Computed values

Calculations on trichloro(cyclopentadienyl)hafnium adsorbed on a full inhibitor layer of bis(dimethylamino)dimethylsilane (bound by SiMe2(NMe2)2 + H* → SiC4H12N* + C2H7N; 2.1 per nm²), less one molecule per cell, on amorphous SiO₂ surface with an OH density of 4.1 nm⁻² (1.45 nm² cell) with transition-state theory on optB88-vdW//r2SCAN+rVV10 (remark: not checked against measurements; one patch of a glass that a learned potential made; the reference layer relaxed to a lower form; the slab has a lower form; with estimated vibrations) yield an Ea(molecular desorption, 250 °C) in the Arrhenius rate law of 0.83 eV, a 150 °C rate constant for desorption as the intact molecule, as log10(k/s⁻¹) of 7.8, a 250 °C rate constant for desorption as the intact molecule, as log10(k/s⁻¹) of 9.8 and a 350 °C rate constant for desorption as the intact molecule, as log10(k/s⁻¹) of 11.0. With transition-state theory on rev-vdW-DF2//r2SCAN+rVV10, we obtain for MoOCl4 adsorbed on a full inhibitor layer of 3-hexyne (bound by hexyne → C6H9* + ½ H2; 3.4 per nm²) on pristine W(110) (1.48 nm² cell) (remark: not checked against measurements; each molecule is taken to wait as the bound ion; the adsorbed precursor is ionized, so this holds only at about one per cell; with estimated vibrations) an Ea(molecular desorption, 400 °C) in the Arrhenius rate law of 1.27 eV, a 250 °C rate constant for desorption as the intact molecule, as log10(k/s⁻¹) of 4.3, a 400 °C rate constant for desorption as the intact molecule, as log10(k/s⁻¹) of 7.1 and a 550 °C rate constant for desorption as the intact molecule, as log10(k/s⁻¹) of 8.8.